Relaxed structures from a DFT study of the aqueous oxidation of the Si-Si bond of SiHF-Si on an edge of a ten-atom cage cut from silicon and capped with H, as on a (100) face (a cluster model of silicon) by H2O2 with NH3; 3 further explicit waters, its parts already together, multistep oxidation

They can include metastable forms and fragments. Learned potentials proposed many of the starting structures.

The reactants' complex (1 F, 26 H, 1 N, 5 O and 10 Si atoms, singlet), relaxed in B3LYP-D4 in a continuum of water:
43
pbc="F F F"
F 1.189 -0.255 3.156
Si 0.735 -0.494 1.557
Si -1.557 0.024 1.666
Si -1.663 1.843 3.153
Si -0.379 3.629 2.324
Si -1.304 4.296 0.271
Si -1.215 2.507 -1.247
Si -2.484 0.742 -0.367
Si 1.04 1.936 -1.544
Si 1.961 1.195 0.48
Si 1.862 3.013 1.969
O 0.145 -1.147 -0.835
O 1.338 -1.715 -1.404
N 0.761 -1.655 -3.972
O -0.069 -4.884 0.998
O -1.523 -3.157 -0.512
O 2.19 -4.068 -0.283
H 1.144 -1.902 1.387
H -2.338 -1.119 2.221
H -1.177 1.443 4.502
H -3.073 2.303 3.302
H -0.437 4.768 3.287
H -2.716 4.728 0.47
H -0.547 5.459 -0.273
H -1.799 2.938 -2.553
H -2.619 -0.365 -1.348
H -3.857 1.252 -0.086
H 1.216 0.963 -2.65
H 1.765 3.18 -1.936
H 3.385 0.791 0.293
H 2.587 4.187 1.405
H 2.507 2.672 3.268
H -0.477 -1.935 -0.757
H 1.131 -1.699 -2.424
H 0.616 -2.582 -4.38
H 1.49 -1.198 -4.526
H -0.1 -1.125 -4.126
H 0.802 -4.635 0.595
H -0.017 -4.587 1.92
H -1.054 -3.825 0.055
H -1.743 -3.625 -1.331
H 1.87 -3.235 -0.71
H 2.415 -4.659 -1.018

The products' complex (1 F, 26 H, 1 N, 5 O and 10 Si atoms, singlet), relaxed in B3LYP-D4 in a continuum of water:
43
pbc="F F F"
F 2.519 1.625 -0.947
Si 0.708 1.52 -0.334
Si 1.122 -0.777 -0.03
Si -0.118 -1.878 1.636
Si -2.42 -2.119 1.223
Si -2.715 -3.1 -0.889
Si -1.702 -1.746 -2.518
Si 0.605 -1.767 -2.097
Si -2.693 0.38 -2.405
Si -2.473 1.347 -0.271
Si -3.572 -0.074 1.242
O 0.224 1.997 -1.869
O -0.928 1.465 0.284
N 4.026 1.52 1.339
O -0.484 1.832 2.987
O 3.623 0.934 -3.314
O 2.133 1.038 3.341
H 1.133 2.555 0.639
H 2.558 -1.084 0.247
H 0.426 -3.263 1.775
H 0.078 -1.219 2.958
H -2.983 -3.026 2.269
H -2.101 -4.458 -0.911
H -4.169 -3.26 -1.175
H -1.96 -2.332 -3.868
H 1.049 -3.191 -2.14
H 1.323 -1.06 -3.195
H -2.222 1.253 -3.514
H -4.159 0.172 -2.609
H -3.111 2.697 -0.302
H -4.991 -0.299 0.847
H -3.568 0.5 2.619
H 0.944 2.075 -2.511
H -0.717 1.699 2.038
H 3.305 1.351 2.087
H 4.535 2.387 1.542
H 3.554 1.596 0.412
H 1.194 1.321 3.199
H -1.06 1.222 3.472
H 3.211 1.158 -2.45
H 3.107 0.181 -3.636
H 2.078 0.085 3.508
H 4.691 0.74 1.323

An intermediate (1 F, 26 H, 1 N, 5 O and 10 Si atoms, singlet), relaxed in B3LYP-D4 in a continuum of water:
43
pbc="F F F"
F 1.038 1.253 3.089
Si -0.1 0.835 1.797
Si 0.084 -1.478 2.227
Si -0.185 -2.729 0.262
Si 1.315 -1.981 -1.382
Si 3.485 -2.389 -0.58
Si 3.833 -1.185 1.407
Si 2.26 -1.913 2.994
Si 3.611 1.1 0.911
Si 1.442 1.541 0.135
Si 1.153 0.316 -1.845
O -1.244 0.62 0.336
O -2.537 0.059 0.724
N -3.01 -0.652 -1.956
O -3.97 2.363 1.034
O -2.954 1.848 -3.242
O -2.056 2.882 -0.889
H -1.152 1.641 2.483
H -0.876 -1.982 3.257
H 0.116 -4.17 0.511
H -1.582 -2.673 -0.25
H 1.113 -2.763 -2.64
H 3.669 -3.848 -0.328
H 4.494 -1.986 -1.601
H 5.216 -1.458 1.902
H 2.523 -1.249 4.302
H 2.477 -3.375 3.205
H 4.626 1.44 -0.13
H 3.935 1.92 2.111
H 1.332 3 -0.18
H 2.234 0.634 -2.827
H -0.136 0.623 -2.521
H -3.883 -1.16 -2.13
H -3.082 0.867 0.93
H -2.221 -1.234 -2.256
H -2.917 -0.443 -0.934
H -3.006 0.246 -2.5
H -3.808 2.809 1.879
H -3.369 2.805 0.392
H -2.259 1.88 -3.916
H -2.578 2.327 -2.462
H -1.388 3.582 -0.845
H -1.641 2.076 -0.476
